Simulation summary

gaseous Ni(CO), name: carbonylnickel; binary-encounter-Bethe (BEB) theory on Hartree-Fock orbitals with an ωB97M-V threshold (remark: not checked against measurements; its ionization threshold is unsure; Hartree-Fock's electronic state may differ from DFT's); total ionisation cross section σ_ion for 50 eV electrons: 5.60 Å²; total ionisation cross section σ_ion for 70 eV electrons: 6.32 Å²; total ionisation cross section σ_ion for 100 eV electrons: 6.66 Å²; total ionisation cross section σ_ion for 200 eV electrons: 6.20 Å²; total ionisation cross section σ_ion for 500 eV electrons: 4.30 Å²; total ionisation cross section σ_ion for 1000 eV electrons: 2.82 Å²
third transition state in the aqueous cleavage of the B-N bond of B(OH)2-NHB(NH2)2 (a cluster model of boron nitride) by acid hydrolysis with H3O⁺, 3 further explicit waters, etchant at 1 mol/L, associative path; at this point: B-N breaks; ωB97M-V/SMD//B3LYP-D4; bond order (Wiberg) of the B–N linkage to the departing fragment: 0.34; partial charge on the central B from IAO population analysis: 0.90 e; IAO charge q(N) of the leaving atom: -0.77 e
a-In–Ga–Zn–O with cation ratio In:Ga:Zn = 2:1:2, O atom (bonded to 1 In, 1 Ga and 2 Zn; 2.79 Å from the defect) at an O vacancy holding one H (charge +1; as H on metal; the missing O was bonded to 1 In, 1 Ga and 1 Zn; nearest metals Ga at 1.8 Å, Zn at 1.9 Å, In at 2.2 Å, In at 3.5 Å and Ga at 3.5 Å); r2SCAN (remark: not checked against measurements; a learned potential made the glass; without the cell's charged background, about 0.2 eV higher per unit of positive charge; with the core hole its sign may differ); O 1s BE shift (initial state only) vs. mean O BE of the defect-free film: 0.16 eV; initial-state ΔBE(O 1s) vs. the same atom without the defect: 0.11 eV
intermetallic Hf5Sn3 (P63/mcm), cell and coordinates from the r²SCAN meta-GGA; LAK + Boltzmann transport with a constant mean free path (remark: not checked against measurements); three-axis-averaged transverse orbital Δρ/ρ(0) at Bℓ = 100 T nm (ℓ the mean free path): 2.4 %; three-axis-averaged transverse orbital Δρ/ρ(0) at Bℓ = 1000 T nm (ℓ the mean free path): 47 %; ordinary (orbital) longitudinal magnetoresistance averaged over three axes at a field–mean-free-path product of 100 T nm: 0.99 %; ordinary (orbital) longitudinal magnetoresistance averaged over three axes at a field–mean-free-path product of 1000 T nm: 15 %
Ti2CN (I41/amd), V_N–H complex, H coordinated by 6 Ti; r2SCAN; QTAIM atomic charge q(H): -0.74 e; QTAIM atomic basin volume of H: 7.5 Å^3
a-InGaZnO4 (cooling rate 270 K/ps), Ga atom (neighbours O at 1.88, 1.88, 1.98 and 1.99 Å; H at 1.80 Å; nearest metal In at 2.99 Å; 1.8 Å from the defect) at an O vacancy holding one H (charge +1; as H on metal; the missing O was bonded to 1 In, 1 Ga and 1 Zn; nearest metals Ga at 2.0 Å, In at 2.1 Å, Zn at 2.7 Å, In at 3.1 Å and Ga at 3.4 Å); HSE06 ΔSCF on r2SCAN geometries (remark: not checked against measurements; a learned potential made the glass; without the cell's charged background, about 0.2 eV higher per unit of positive charge); Ga 2p XPS binding energy shift vs. the mean over Ga atoms in the defect-free film: 0.02 eV
TaNF adsorbate on an ε-TaN(10-11) slab with N termination; RPBE//rev-vdW-DF2 (remark: the same calculation in rev-vdW-DF2 missed its lab check); formation energy ΔE_f with respect to solid tantalum and gaseous HF, NH3 and H2: -2.49 eV
Pca2₁ Hf0.5Zr0.5O2, (011) layer strained biaxially by 0%, random alloy modelled by a single Hf16Zr16O64 SQS, no domain walls, long axis as 1 and polarization direction as 3, fluorite taken as the nonpolar reference; r2SCAN (remark: not checked against measurements); elastic constant C44: 92 GPa; elastic constant C55: 89 GPa; elastic constant C66: 129 GPa
bare α-Al2O3(0001), ordered monolayer of C6H6O (R-OH → RO* + H*, R = phenyl, H* on a surface anion), 5.11 molecules per nm², 2 per cell; rev-vdW-DF2 (remark: this kind of calculation missed its lab check; such changes were mostly too negative); coating-induced work function change Δφ from the vacuum level shift under flat-band conditions: 1.49 eV
a polycrystalline fcc Ir interconnect line with a 1 nm nonconducting liner, trench twice as deep as wide, 295 K, diffuse walls, grains as long as the conductor is wide; PBEsol with spin–orbit coupling + a Boltzmann-Landauer line model (remark: not checked against measurements; some of the line model's inputs missed their lab checks); R/L (w_trench = 8 nm): 2190 Ω/μm; R/L (w_trench = 10 nm): 1060 Ω/μm; R/L (w_trench = 15 nm): 312 Ω/μm; R/L (w_trench = 20 nm): 140 Ω/μm; R/L (w_trench = 50 nm): 14.2 Ω/μm; R/L (w_trench = 12 nm): 601 Ω/μm
Co(tmeda)Cl2 adsorbed on Al/Co-terminated CoAl(110), tmeda: tetramethylethylenediamine; rev-vdW-DF2 (remark: this method missed its lab check; some starts fell apart, so it may be short-lived); energy of adsorption (negative = exothermic): -2.05 eV; E_form (ref. Co(s), CH4(g), NH3(g), HCl(g), H2(g)): 3.10 eV
reaction Co(iPr-amd)2* + H* → Co(iPr-amd)* + HiPr-amd* on Si-terminated CoSi2(111), HiPr-amd: N,N'-diisopropylacetamidine, iPr-amd: N,N'-diisopropylacetamidinate; harmonic transition-state theory on optB88-vdW//rev-vdW-DF2 (remark: the same calculation in rev-vdW-DF2 missed its lab check on barriers; the path may rise further; the barrier may be far too high, as the path may not begin at the reactant's lowest pose; only an estimate, as no saddle converged); log10 of the forward rate constant in s⁻¹ at 200 °C, per site at unit coverages: 0.9; log10 of the forward rate constant in s⁻¹ at 300 °C, per site at unit coverages: 3.3; log10 of the forward rate constant in s⁻¹ at 400 °C, per site at unit coverages: 4.9; log10 of the reverse rate constant in s⁻¹ at 300 °C, per site at unit coverages: -17.0
short-circuited Ir(111)/Hf0.5Zr0.5O2(111)/Ir(111) capacitor with the film in the ferroelectric Pca2_1 phase, 6 cation layers, ordered cation arrangement, fcc iridium pseudomorphic to the film, single ferroelectric domain, abrupt junctions, P relative to centrosymmetric cubic fluorite; HSE06 band edges on the r2SCAN+rVV10 line-up (remark: this method missed its lab check); Φ_n (P pointing away from the interface): 2.56 eV; electron SBH at the interface on the head side of the polarization vector: 2.70 eV; hole barrier height for polarization directed away from the interface: 3.17 eV; φ_Bp at the interface where P points from the film into the electrode: 3.03 eV
HCl adsorbed on Si-terminated IrSi(011) (axes b < a < c); detailed balance with unit sticking on optB88-vdW//rev-vdW-DF2 (remark: the same calculation in rev-vdW-DF2 missed its lab check on binding energies); log10 k_des(200 °C) in s⁻¹: 10.6; log10 k_des(300 °C) in s⁻¹: 11.2; log10 k_des(400 °C) in s⁻¹: 11.6
12-formula-unit anatase TiO2 cell containing 2 La_Ti and 1 oxygen vacancy (V_O), lowest-energy configuration found, relaxed to zero stress, space group P1, parent anatase axes with a ≤ b, single domain at 0 K and constant strain; r2SCAN+rVV10 with PBEsol's Born charges and ε∞ (remark: this method missed its lab check; the anatase cell is partly reconstructed); orientationally averaged static dielectric constant: 26.7; static dielectric tensor component ε_aa: 30.0; static permittivity in the b direction: 27.6; static permittivity ε_c: 22.5
La-doped wurtzite Al0.75Sc0.25N with La on 16.7% of cation sites, zero stress, single Al28Sc12La8N48 SQS, lowest-energy unconstrained switching path found, 48 f.u. reversed; r2SCAN+rVV10 (remark: not checked against measurements; the path passes a structure below both polar states); barrier height for polarization switching: 23.9 meV per formula unit
Ti3Al (trititanium aluminide) (P63/mmc), Al randomly substituted for Ti, concentration 8% on the titanium sublattice, 6.2 per 100 sites overall; PBEsol; typical nearest-neighbour Al–Al separation: 2.82 angstrom; typical nearest-neighbor distance from Al to Ti: 2.79 angstrom; typical nearest-neighbour Ti–Ti separation: 2.79 angstrom
amorphous indium zinc oxide (1:3 In:Zn) with one O replaced by N, charge 0, with N bonded to Zn at 1.94 Å, Zn at 1.99 Å, Zn at 2.06 Å, In at 2.10 Å; r2SCAN (remark: a learned potential made the glass); Bader charge on that N atom: -1.23 e
SiCl4 adsorption complex on clean Ti(0001), coverage 0.84 × 10¹⁴ cm⁻², molecular state; r2SCAN+rVV10 (remark: the slab's magnetism is unchecked; the slab's magnetism is probably much exaggerated; at best metastable, as a reacted form is lower in r2SCAN+rVV10); adsorbate-induced work function change: -0.57 eV; adsorbate spin magnetic moment from Hirshfeld partitioning (absolute value): 0.46 μB
c-indium oxide, Zn_In, charge 0, spin 1/2, on the In site with 6 O at a mean 2.19 Å, about C2 symmetry, nucleus: In with 6 O at 2.12 to 2.42 Å, 2.42 Å from the atom with the most spin, mean of 2 alike; r2SCAN on HSE06 geometries (remark: a lower, rearranged state exists); C_Q(¹¹⁵In): -102 MHz; spin density integrated over the atom's Voronoi cell: -0.002 electrons
atomic N adsorbed on 4H-SiC(0001), with one OH on each top Si atom, surface coverage 1.02 /nm²; HSE06-D3//r2SCAN+rVV10 (remark: not checked against measurements; an idealized termination; at best metastable, as a reacted form is lower in r2SCAN+rVV10); adsorption energy, defined as E(adsorbate/surface) − E(surface) − E(free adsorbate): -0.06 eV; E_ads (vs. ½ N2): 4.84 eV
OH-terminated amorphous HfO2 (6.7 OH nm⁻²), reaction [CH3S]* + Hf(NMe2)4 → NMe2* + [CH3S]Hf(NMe2)3 (Hf(NMe2)4 = tetrakis(dimethylamido)hafnium) at a full inhibitor layer of methanethiol (bound by MeSH + OH* → CH3S* + H2O; 3.3 per nm²), 1.19 nm² supercell; optB88-vdW//r2SCAN+rVV10 (remark: not checked against measurements; from a constrained structure, not a true saddle; one patch of a glass that a learned potential made; the products lie above the transition state); transition-state energy referenced to the reactants at infinite separation: -0.58 eV
gas-phase DEA reaction ZrH2F + e⁻ → ZrH2⁻ + F; PBE0-D3(BJ)//ωB97X-D3(BJ) (remark: not checked against measurements); thermochemical onset at 0 K: 6.13 eV
Rh3Tl2S2 (R-3m), r2SCAN structure; PBEsol + Boltzmann transport with a constant relaxation time (remark: the same calculation in r2SCAN missed its lab check on Hall coefficients for a constant mean free path); low-field ordinary Hall constant at 295 K for a field applied along the a direction (positive if hole-like): 5.50 ×10⁻¹⁰ m³/C; 295 K low-field ordinary Hall coefficient (B along c, electrons negative, holes positive): 9.63 ×10⁻¹⁰ m³/C; directionally averaged low-field Hall coefficient R_0 at T = 295 K: 6.88 ×10⁻¹⁰ m³/C